Task: estimate the PBE+D3 result for GeSiS2Se2 (P1) (P1 order with 58% unlike pairs) (remark: doubtful: it includes the strain energy of another functional's geometry).
Answer: relative energy taking the C2 atomic ordering with 67% unlike-species pairs as zero 0.828 meV/atom